Relaxed structures from a DFT study of the gas-phase protolysis NiClF + HF → NiF2 + HCl

They can include metastable forms and fragments. Learned potentials proposed many of the starting structures.

The reactants' complex (1 Cl, 2 F, 1 H and 1 Ni atoms, triplet), relaxed in ωB97X-D3(BJ):
5
pbc="F F F"
Ni -0.617 0.217 0.316
Cl -1.263 0.517 2.268
F -0.446 0.086 -1.487
F 1.356 -0.457 -0.102
H 0.97 -0.363 -0.995
